First-principles data

Compound, Symmetry, System, Functional, Remark, Result
Co_Ru in Ru(10-10) (site depth 0.7 Å), -, -, rev-vdW-DF2, -, signed vertical distance of Co above the clean slab's top atoms -0.75 Å; Co offset from the lattice site 0.06 Å; distance from the cobalt atom to its nearest ruthenium neighbor 2.58 Å; Co Bader charge 0.10 e; largest shift in a host atom's position 0.03 Å
Ni2Si, Pnma, "Sb diffusion by exchange with a vacancy, initial Sb substitution on the Ni sublattice with an Ni vacancy, most stable pair places Sb on a Si site, setting b < a < c", r²SCAN, not checked against measurements; an upper bound; activation energies built on it missed their lab check, "activation energy for migration in the [010] direction 1.57 eV; upper bound on the migration barrier within the (001) plane 1.66 eV; upper bound on the 3D migration barrier 1.71 eV; E_saddle,max (solute hops) − E_min (solute–vacancy pair) 1.27 eV"
monoclinic (P21/c) Hf0.5Zr0.5O2 with Gd on 6.25% and Ge on 3.12% of cation sites and compensating vacancies on 1.56% of O sites, -, "zero stress, one Zr15Hf14Gd2GeO63 special quasirandom structure (SQS)", DFT-LDA, -, direction-averaged clamped-strain static permittivity 18.3; lowest principal static dielectric constant at constant strain 15.2; second-largest principal static permittivity at constant strain 19.0; largest principal static dielectric constant at fixed strain 20.6
a-La2O3/a-SiO2 interface with a nearby oxygen vacancy, -, "6.1 Å into the amorphous La2O3 from interface 1, total charge +2, reaction: H in the O vacancy + H on a nearby anion → the vacancy + H2", HSE, one path at one site in one model; the end is hardly a minimum; not checked against measurements, reverse activation energy 0.02 eV; energy of the final state relative to the initial state 1.18 eV
alpha-Al2O3, R-3c, "Ca–Ga defect pair (CaAl–GaAl), charge 0, spin 1/2, about C1 symmetry, nucleus: Ga with 5 O at 1.84 to 2.10 Å, part of the defect, 2.3 Å from the atom with the most spin", HSE, -, ⁶⁹Ga nuclear quadrupole coupling eQV_zz/h 23.0 MHz; asymmetry of the EFG tensor 0.70; N↑ − N↓ in the atom's Voronoi cell -0.007 electrons; spin-up minus spin-down s occupation in the atom's PAW sphere -0.004 electrons; spin-up minus spin-down p occupation in the atom's PAW sphere -0.008 electrons; integrated d spin density inside the atomic PAW sphere 0.002 electrons
surface reaction MoF5* → MoF4* + F* on silicon-terminated tetragonal MoSi2(112) precovered with 6.5 CH3/nm², -, lateral cell area: 1.24 nm², r2SCAN+rVV10//rev-vdW-DF2, "the same calculation in rev-vdW-DF2 missed its lab check on clean surfaces' barriers; the layer has a lower arrangement that the search missed; the saddle has no imaginary mode on a rigid slab; the surface itself rearranges; the layer rearranges into a higher form than its reference, and a lower one may exist; may include a further rebuilding of the surface", "energy of the activated complex relative to the reactant in the gas phase -0.80 eV; change in transition-state energy from the clean surface, with both energies relative to the gas 2.34 eV"
glassy TiSi2O6, -, "one NO molecule, at one cell's bottleneck, in a ring of 3 Ti, 4 Si and 7 O atoms, centred 2.12 Å from the nearest atom of the undisturbed glass, closest contact O to O 2.47 Å", transition-state theory on r2SCAN+rVV10, "not checked against measurements; a learned potential made the glass; the search can miss sites where the gas takes an electron or reacts; may hold only below about 10^5 Pa; the top is approximate, as no saddle converged; uncertain by an order of magnitude or more; a real film may be far more permeable", "log₁₀ gas permeability in mol·m/(m²·s·Pa), that cell, dilute limit, 25 °C -29.2"
amorphous Ga-Zn-O with Ga:Zn = 5:1, -, "O atom (bonded to 2 Ga and 1 Zn; 3.33 Å from the defect) at an O vacancy (charge +2; the missing O was bonded to 3 Ga and 1 Zn; nearest metals Zn at 2.3 Å, Ga at 2.4 Å, Ga at 2.5 Å, Ga at 2.6 Å and Ga at 3.2 Å)", r²SCAN, "not checked against measurements; a learned potential made the glass; includes a lasting rearrangement of the glass; without the cell's charged background, about 0.2 eV higher per unit of positive charge; with the core hole its sign may differ", "initial-state O 1s core-level binding energy shift relative to the O average in the defect-free film 0.31 eV; O 1s binding energy shift in the initial-state approximation, relative to the same atom without the defect -0.05 eV"